Computed values

Crystal & Case & Functional & Remark & Result \\
\hline
Ru(0001), with a quarter layer of O in hcp hollows (2×2) & surface Ru atom (bonded to H and 9 Ru; 1.2 Å below the adsorbate-free surface's top heavy atom; one of 2 alike) beside intact adsorbed ZnEt2, coverage 0.57 per nm² & r²SCAN+rVV10 & at best metastable, as a reacted form is lower & Ru-H bond distance 1.98 Å; shortest Ru–Ru bond length 2.57 Å; longest Ru–Ru bond length 2.71 Å \\
a-SiO$_2$/β-Ga$_2$O$_3$(-201) & Si atom (bonded to 4 O at 1.60 to 1.74 Å; 2.9 Å from the defect's centre; 0.3 Å into the amorphous SiO2 from the interface) at an O vacancy (charge 0; 1.3 Å into the amorphous SiO2 from the interface) in a stack & HSE06 ΔSCF & atoms' shifts narrowly missed their lab check; one small model of the interface; the frozen core made Si's shifts 12% too large in test molecules & ΔBE(Si 2p) vs. the interior mean of defect-free amorphous SiO$_2$ 0.33 eV \\